* FePdSb [P4/nmm]: rVV10 volume per atom 17.6 Å^3/atom